We ran r2SCAN on the •Si≡Si3 defect near the SiO2/Si(001) interface in model 3 (0.9 Å from interface 2 on the Si side) (remark: one site in one model; one charge is only metastable; the same calculation in HSE06 failed its lab check) and found that its thermodynamic transition level ε(+1/0) relative to the Si valence band maximum is -0.30 eV.